| formula | symmetry | case | theory | remark | formation energy [eV] |
|---|---|---|---|---|---|
| Li2YScSe4 | P2/m | neutral Li-on-Y antisite, 32-atom cell, from the pure elements | r2SCAN | - | 5.26 |
| trigonal Sn8Cu7Au | #164 | neutral missing Cu atom (v_Cu) (site 4 of 4), 48-atom supercell, elemental reference states | HSE06 | doubtful: it includes the strain energy of another functional's geometry | 0.55 |
| trigonal VW3S5Se3 | #156 | neutral missing W atom (Va_W) (site 2 of 3), 36-atom supercell, elemental reference states | r2SCAN | doubtful: it includes the strain energy of another functional's geometry | 5.78 |
| tetragonal TaVO4 | #119 | neutral missing Ta atom (Va_Ta), 30-atom supercell, elemental reference states | SOGGA | doubtful: it includes the strain energy of another functional's geometry | 3.68 |
| monoclinic SnGa2In2O8 | #12 | neutral antisite In on the Ga sublattice (In_Ga), 39-atom supercell, elemental reference states | r2SCAN+rVV10 | - | 0.77 |
| orthorhombic Sn3Si7 | #44 | neutral missing Si atom (v_Si) (site 1 of 7), Sn-rich environment, 30 atoms per supercell | SevenNet-l3i5 (machine-learned potential) | - | 2.59 |
| Ta2RuNiSi2 | R3m | neutral Ru vacancy, 24-atom cell, from the pure elements | PBEsol | - | 2.39 |
| rhombohedral Al7P6As | #160 | neutral missing Al atom (v_Al) (site 6 of 7), 56-atom supercell, elemental reference states | r2SCAN | - | 5.31 |
| cubic ZrFeF6 | - | neutral missing F atom (v_F), 32-atom supercell, elemental reference states | r2SCAN+rVV10 | doubtful: the run may have ended in a false, metastable or unconverged electronic or spin state | 5.29 |
| Ti8Al4C3N | P2/m | neutral N interstitial, 32-atom cell, from the pure elements | LDA | doubtful: it includes the strain energy of another functional's geometry | -2.04 |
| trigonal GaCaLiF6 | #149 | neutral O at an interstitial site (O_i), 27-atom supercell, elemental reference states | HSE06 | - | 2.93 |
| Hf12In3Ga | P4/mmm | neutral Hf vacancy (site 2 of 5), 32-atom cell, from the pure elements | r2SCAN | - | 1.58 |
| Sc2MoO6 | P42/mnm | neutral Sc-on-Mo antisite, 36-atom cell, from the pure elements | PBEsol | doubtful | 2.96 |
| orthorhombic ReW2O9 | #65 | neutral missing O atom (v_O) (site 2 of 4), 24-atom supercell, elemental reference states | PBEsol | - | 4.36 |
| tetragonal Al3InAg12 | #123 | neutral missing Ag atom (v_Ag) (site 2 of 5), 32-atom supercell, elemental reference states | r2SCAN | - | 0.85 |
| rhombohedral Sn2RbCsO3 | #166 | neutral missing Sn atom (v_Sn), 28-atom supercell, elemental reference states | r2SCAN+D3(BJ) | - | 4.71 |